Calculated properties

amorphous InGaZnO4 of low density (4.75 g/cm³), In atom (bonded to 6 O; 3.79 Å from the defect) at an O vacancy (charge +2; the missing O was bonded to 2 Ga and 1 Zn; nearest metals Ga at 2.5 Å, Ga at 2.9 Å, Zn at 3.0 Å, Ga at 3.6 Å and In at 3.8 Å); LAK on r2SCAN geometries (remark: such values missed their lab check, which had only other elements; a learned potential made the glass); ¹¹⁵In quadrupolar coupling constant C_Q: -173 MHz